First-principles data

AuMg₄Sc₅ in P4/mmm, #123, neutral Sc vacancy (V_Sc) (site 1 of 3), 40-atom simulation cell by HSE03 => DOS near E_F (about ±0.4 eV) 0.776 states/eV per atom
Al₂WZn (100) in I-4m2, #119, 9.2 Å slab by DFT (LDA) => calculated bandgap energy 0.00 eV
As₂Ga₂InSb (100) in I-4m2, #119, 4.2 Å slab by optPBE-vdW => ionization energy 4.98 eV
AuMg₂Sr (110) in Cmcm, #63, 12.3 Å slab by DFT-r2SCAN => DOS near E_F (about ±0.2 eV) 0.698 states/eV per atom
F₂K₂O₅P₂ in C2/c, #15, Na on the K site (Na_K), 1 of 8 replaced by DFT (LDA) (remark: doubtful: it includes the strain energy of another functional's geometry) => substitution energy 0.38 eV
NaZnAsO4 in I-4 by DFT-PBEsol => low-frequency dielectric constant 7.2
ordered In₀.₁₂₅Ga₀.₈₇₅Te₀.₅S₀.₅ in P3m1, #156 by r2SCAN+D3(BJ) => a-axis length 3.864 Å, unit cell dimension c 32.76 Å
AgGeNiSr (100) in P4/nmm, #129, 4.0 Å slab by PET-OMat-S (machine-learned potential) => specific surface energy 0.70 J/m²
Lu2Au2In in P4/mbm, Zn substituting for Au, 1 in 12 by PET-OMAD-S (machine-learned potential) => substitution energy 0.84 eV
GaSn2Bi in I-42d, (110) surface, 6.8 Å film by DFT-PBEsol => DOS near E_F (about ±0.2 eV) 0.246 states/eV per atom
AlLiSe₂ in I-42d, #122, neutral Al vacancy (V_Al), 32-atom simulation cell by TASK => total magnetization of the cell 1 Bohr magnetons, max. atomic spin moment m_s 0.345 Bohr magnetons
IrSe₄Sn in C2/m, #12 by HSE06+D3(BJ) => DOS near E_F (about ±0.4 eV) 0.451 states/eV per atom
Au₂Pd (10-11) in R-3m, #166, 3.7 Å slab by DFT-HSE06 (remark: doubtful: it includes the strain energy of another functional's geometry) => specific surface energy 1.25 J/m²
BeLi₂SiTe₄ in I-4, #82, Co on the Li site (Co_Li) (site 1 of 2), 1 of 8 replaced by optB86b-vdW (remark: doubtful: it includes the strain energy of another functional's geometry) => substitution energy 2.84 eV
zinc-blende InN, Ni on the In site (Ni_In), 1 of 16 replaced by PBE0 => calculated max. energy gap near E_F 1.245 eV, calculated highest occupied to lowest unoccupied eigenvalue gap 1.245 eV, total magnetization of the cell 3 Bohr magnetons, max. atomic spin moment m_s 1.884 Bohr magnetons; vs measured: undoped InN (zincblende, F-43m): band gap = 0.61 eV (direct)
BaMg4Ge3 in P4/mmm, neutral Ge interstitial, 32-atom cell, from the pure elements by r2SCAN+SOC (remark: doubtful: it includes the strain energy of another functional's geometry) => defect formation energy 1.47 eV
IrNb₈ (100) in I4/mmm, #139, 14.5 Å slab by MS1 => DOS near E_F (about ±0.2 eV) 1.019 states/eV per atom
Ni₂Se₃ (10-11) in R-3c, #167, 7.5 Å slab by r2SCAN+rVV10 => work function φ 5.41 eV
Pt₃Se₇TeZr in P3m1, #156, P on the Se site (P_Se) (site 7 of 7), 1 of 21 replaced by rVV10 (remark: doubtful: the average over energy may be far from the value at the Fermi level itself, and can even change the other way) => DOS near E_F (about ±0.4 eV) 0.252 states/eV per atom
Eu₂I₂O in Ibam, #72, Cl on the O site (Cl_O), 1 of 6 replaced by DFT-r2SCAN (remark: doubtful) => total magnetization of the cell 84.7 Bohr magnetons, max. atomic spin moment m_s 6.611 Bohr magnetons
AlNi₄ in I4/m, #87 by DFT (LDA) => DOS near E_F (about ±0.2 eV) 1.357 states/eV per atom
HfMoSi in Pnma, neutral C interstitial, 24-atom cell by TM => DOS near E_F (about ±0.4 eV) 0.483 states/eV per atom
Sr2FeO3F in I4mm, neutral Sr vacancy (next to 4 F and 5 O), 28-atom cell by r2SCAN+rVV10 => total magnetization of the cell 2 Bohr magnetons, max. atomic spin moment m_s 3.776 Bohr magnetons
NaSe₈Ti₅ in C2/m, #12, neutral Ti vacancy (V_Ti) (site 3 of 3), 28-atom simulation cell by DFT-HSE06 => DOS near E_F (about ±0.4 eV) 0.371 states/eV per atom